DFT results

Crystal  System  Functional  Remark  Result
hydroxylated monoclinic HfO2(-111), with 2.3 terminal OH and 2.3 bridging OH per nm²  band of the symmetric W-F stretch of F bonded to W (mixed with the bend of OH bonded to two Hf; one mode per cell) at the reacting site after the step O-H* + WF6 → O-WF5* + HF, 1.3 nm² cell  rev-vdW-DF2  not checked against measurements; the product may have lower forms  IR intensity per cell from the dynamic dipole normal to the surface 45 km/mol
clean GaN(10-10)  surface Ga atom (bonded to 3 N, and to In of the adsorbate; 0.1 Å above the adsorbate-free surface's top heavy atom) beside reacted InMe3 (split into CH3In (on Ga and N), CH3 (on N) and CH3 (on Ga)), at a coverage of 1.01/nm²  PBEsol ΔSCF on r2SCAN+rVV10 geometries  its lab check passed, but had no case like this; its calibration, in a metal, may not carry over; other products may be lower  Ga 2p3/2 binding energy (referenced to the vacuum level of the adsorbate-free surface, calibrated to one measured line) 1121.75 eV
an O vacancy with added H near the interface of amorphous Al2O3 on amorphous SiO2  0.6 Å into the amorphous Al2O3 from interface 1  HISS  one site in one model; shallow levels aren't counted; the passivant doesn't stay bonded at the defect; includes a wider rearrangement of the stack; its depth differs with its charge  equilibrium trap charge state with EF at Ev of a-Al2O3 3 e; defect charge state with the Fermi level at the conduction band edge of amorphous Al2O3 -1 e
surface reaction CH3CH2CH2C(a) → CH3CH2CHC(a) + H(a) on the Si termination of TiSi(210) (unit cell axes b < c < a)  -  RPBE//rev-vdW-DF2  -  ETS − EIS, with the adsorbed reactant as initial state 0.69 eV